{"formula": "PbSnSSe", "sg": "R3m", "case": "(11-20) surface, 6.4 Å film", "xc": "PBE0@PBE", "theoretical band gap [eV]": 1.45}
{"formula": "NdRh2Si2", "sg": "I4/mmm", "case": "(100) surface, 8.0 Å film", "xc": "DFT-PBEsol", "work function [eV]": 4.14}
{"formula": "AuAlSn2(11-20) slab", "sg": "No. 164", "case": "6.8 Å slab", "xc": "DFT-PBE", "remark": "doubtful: it includes the strain energy of another functional's geometry", "surface energy [J/m2]": 0.56}
{"formula": "CdSiNSb(11-20) slab", "sg": "No. 156", "case": "5.9 Å slab", "xc": "SevenNet-0 (machine-learned potential)", "surface energy [J/m2]": 0.32}
{"formula": "Mg2Cu3Ag", "sg": "No. 166", "xc": "WC", "density of states within about 0.4 eV of the Fermi level [states/eV per atom]": 0.393}
{"formula": "Fe2TeSe3", "sg": "No. 6", "xc": "DFT (LDA)", "formation energy [eV/atom]": -0.33}
{"formula": "thiospinel CuTi2S4", "sg": "Fd-3m", "xc": "PET-OMat-S (machine-learned potential)", "formation energy [eV/atom]": -1.16}
{"formula": "PtCuAl4(100) slab", "sg": "No. 97", "case": "6.1 Å slab", "xc": "DFT-PBE", "surface energy [J/m2]": 1.31}
{"formula": "ScInAlAs3", "sg": "No. 156", "case": "neutral In interstitial (In_i), 24 atoms per supercell, pure elements as reference", "xc": "PET-OMat-S (machine-learned potential)", "formation energy [eV]": 0.97}
{"formula": "Mo3Se5Te", "sg": "No. 8", "case": "2D slab, 1-layer-thick film", "xc": "HSE06@PBE", "theoretical band gap [eV]": 1.87}
{"formula": "Bi3SbTe6", "case": "2D slab", "xc": "DFT (LDA)", "electron affinity [eV]": 4.55}
{"formula": "BiSbSeTe2", "sg": "No. 10", "case": "2D slab, 2 ML", "xc": "MS2", "theoretical smallest direct gap [eV]": 0.495}